Calculated properties

Task: estimate the PET-MAD-S 1.6 (machine-learned potential) result for the (11-20) surface of CaVB4 (P6/mmm) (4.5 Å film).
Answer: surface energy 2.38 J/m2

Q: What does DFT-PBEsol give for Pb substituting for Mg (site 2 of 3) in SrMg9Y2 (C2/m) (1 in 27)?
A: The density of states within about 0.4 eV of the Fermi level is 0.803 states/eV per atom.

Task: estimate the DFT-PBEsol result for Lu12AsPS8 (#38).
Answer: density of states within about 0.4 eV of the Fermi level 0.505 states/eV per atom

Task: estimate the DFT-PBEsol result for a (100)-oriented surface of Nb2PdSi2 (#127) (19.1 Å thick film).
Answer: work function 3.89 eV

Task: estimate the DFT-PBEsol result for a (111)-oriented surface of Hf6Al2N (#225) (5.0 Å thick film).
Answer: work function 4.29 eV

Q: What does DFT-HSE06 give for a (110)-oriented film of Sr2PdCuAs4 (thickness ≈ 8 Å, indices referred to the ordered cell)?
A: The calculated band gap is 0.00 eV.

Q: What does r2SCAN+rVV10 give for a neutral B interstitial in r-BN (R3m) (64-atom cell, B-rich)?
A: The formation energy is 6.10 eV.

Task: estimate the DFT-r2SCAN result for Cd6NiPtAu4 (#139).
Answer: formation energy -0.17 eV/atom

Task: estimate the PET-OMAD-S (machine-learned potential) result for LuLi4Ag (#191) (remark: doubtful: the cell and its end members may not have kept one structure).
Answer: energy of mixing from LuAg5 and LuLi5 in the C2/m structure -55.95 meV/atom

Task: estimate the DFT-HSE06 result for substitutional Pt on the Ge site in stannite CZGS (#121) (1/4 substitution).
Answer: substitution energy 2.70 eV

Task: estimate the DFT-HSE06 result for a (100) film of EuTiO3Cl (about 9 Å thick).
Answer: ionization energy 7.01 eV

Q: What does HSE12s give for a neutral vacancy on the O sublattice (next to 1 Nb and 1 Ta) in ordered SrTa0.5Nb0.5O3 (#123) (simulation box of 30 atoms)?
A: The density of states within about 0.4 eV of the Fermi level is 0.207 states/eV per atom.

Task: estimate the DFT-HSE06 result for substitutional Ir on the Si site in Si2CN4 (#41) (1/8 substitution).
Answer: calculated widest gap near the Fermi level 1.684 eV, calculated gap between filled and empty levels 1.684 eV, net spin moment of the cell 1 μB and largest spin moment on one atom 0.426 μB

Task: estimate the DFT (LDA) result for a (110)-oriented surface of Sc2IrPt (#123) (6.8 Å thick film).
Answer: calculated band gap 0.00 eV

Q: What does DFT-PBEsol give for MoRu7 (#187)?
A: The volume is 13.6 Å³/atom.

Task: estimate the DFT-PBEsol result for a neutral Al vacancy in Ni3Al (P63/mmc) (24-atom cell).
Answer: density of states within about 0.4 eV of the Fermi level 1.101 states/eV per atom, spin polarisation near the Fermi level -32.72 %, net spin moment of the cell 5.33 μB and largest spin moment on one atom 0.358 μB

Q: What does rev-vdW-DF2 give for ordered BiSbS0.5Te2.5 (#8)?
A: The calculated widest gap near the Fermi level is 0.274 eV and the calculated gap between filled and empty levels is 0.274 eV.

Task: estimate the DFT-HSE06 result for NbIr4Al5 (#123) (remark: doubtful: it includes the strain energy of another functional's geometry).
Answer: formation energy -1.02 eV/atom

Task: estimate the DFT-PBEsol result for La6CN2 (#2).
Answer: lattice constant a 3.637 Å, lattice constant b 7.677 Å, lattice constant c 8.997 Å, density 6.283 g/cm³, mean distance to the nearest neighbour 2.509 Å and shortest distance between two atoms 2.497 Å

Task: estimate the AM05 result for a neutral vacancy on the Ba sublattice in BaMgAl2Si (#44) (simulation box of 25 atoms).
Answer: density of states within about 0.4 eV of the Fermi level 0.329 states/eV per atom

Q: What does DFT-r2SCAN give for SrRh2Sn2 (#129)?
A: The volume is 22.2 Å³/atom.

Task: estimate the LC-ωPBE result for substitutional Mo on the Pb site in tetragonal lead monoxide (1/16 substitution).
Answer: calculated gap between filled and empty levels 4.232 eV, net spin moment of the cell 2 μB and largest spin moment on one atom 1.273 μB

Q: What does HSEsol+SOC give for a (100)-oriented surface of Ga2STe2 (#44) (6.2 Å thick film)?
A: The calculated band gap is 2.18 eV.

Q: What does DFT-PBEsol give for the (11-20) surface of InAl2NAs2 (P3m1) (5.8 Å film)?
A: The ionization energy is 5.16 eV.

Task: estimate the DFT (LDA) result for a (001)-oriented surface of dizirconium silicide (#139) (7.6 Å thick film) (remark: doubtful: it includes the strain energy of another functional's geometry).
Answer: surface energy 2.05 J/m2

Q: What does WC give for Cs2ZnSnTeSe3 (#8) (remark: doubtful: it includes the strain energy of another functional's geometry)?
A: The formation energy is -0.76 eV/atom.

Task: estimate the optB88-vdW result for a (11-20) film of V2IrC (about 7 Å thick (on the ordered crystal's own axes), with Ru for the outermost Ir).
Answer: work function 4.20 eV

Task: estimate the DFT-r2SCAN result for neutral antisite Si on the Ge sublattice in ordered Sn0.5Ge0.25Si0.25 (#40) (simulation box of 32 atoms).
Answer: mean outward shift of the defect site's first shell of neighbours -0.036 Å and largest shift of a host atom 0.039 Å

Task: estimate the HISS+SOC result for a (110)-oriented film of BeGeN2 (roughly 7 angstroms thick, using the ordered phase's crystallographic axes, outermost beryllium atoms replaced by calcium).
Answer: ionization energy 3.68 eV

Task: estimate the DFT-r2SCAN result for neutral antisite Hf on the vanadium sublattice in HfTa2VC3 (#160) (simulation box of 28 atoms).
Answer: mean outward shift of the defect site's first shell of neighbours 0.080 Å and largest shift of a host atom 0.080 Å

Task: estimate the r2SCAN+rVV10+SOC result for substitutional Al on the Ga site (2-fold site) in CoGa5 (#140) (1/20 substitution).
Answer: density of states within about 0.4 eV of the Fermi level 0.331 states/eV per atom

Task: estimate the DFT-HSE06 result for Si substituting for P (site 2 of 2) in Al3P2As (P21) (1 in 16) (remark: doubtful).
Answer: net spin moment of the cell 0.000 μB and largest spin moment on one atom 0.000 μB